{"compound": "KVSe2", "space_group": "R3m", "method": "DFT-LDA", "net magnetization [μB per atom]": 0.50}